GaSb3O6 [P-3] by r²SCAN+rVV10 → density 4.98 g/cm³, energy above competing phases 85 meV/atom, cohesive energy 4.39 eV/atom
NiPd3 [Cmmm] by DFT (r2SCAN) → density 11.09 g/cm³, cohesive energy 4.22 eV/atom
Fe4PS7 [R3] by DFT (r2SCAN) → density 4.96 g/cm³, energy above competing phases 58 meV/atom, cohesive energy 4.02 eV/atom
GaTi2SiN5 [C2/c] by DFT (r2SCAN) → density 4.63 g/cm³, energy above competing phases 94 meV/atom